Calculated properties

The (100) surface of RuRh2Pt [I4/mmm] (5.7 Å film) was studied in HISS+SOC (remark: doubtful: it includes the strain energy of another functional's geometry), where its surface energy equals 2.88 J/m2.